Task: estimate the LDA result for tetragonal Au₄Nb (space group I4/m).
Answer: electronic DOS in a window of about ±0.2 eV centered on the Fermi energy 0.917 states/eV per atom

Q: What does LDA give for trigonal BAl₃N₃Sb (space group P3m1)?
A: The electronic DOS in a window of about ±0.2 eV centered on the Fermi energy is 0.200 states/eV per atom.